HSE06 gives a Si dangling bond (backed by three Si, a centre of the Pb family) with added H near the interface of Si<sub>2</sub>N<sub>2</sub>O/Si(001) (0.9 Å deep in Si, measured from interface 1) (remark: one site in one model; shallow levels aren't counted; a lower structure may be missing) a defect charge stable across the Si bandgap of 0.00 e.